WTaN2 (space group P3m1, no. 156), at the lattice parameters of WMoN2 by PBEsol → basal-plane ρλ 8.982 10⁻¹⁶ Ω m², ρ0λ along c 10.93 10⁻¹⁶ Ω m²
NaZnSeH (space group R-3m, no. 166) by PBEsol+D3(BJ) → hole effective mass mh* harmonically averaged over directions 0.574 m0